With DFT-r2SCAN, we obtain for the (31-1) surface of Ti2V2C3 (C2/m) a work function Φ of 4.14 eV.

With RPBE, we obtain for the MoAs2(010) surface (C2/m) an adsorption energy of OH calculated with the RPBE functional of -1.06 eV.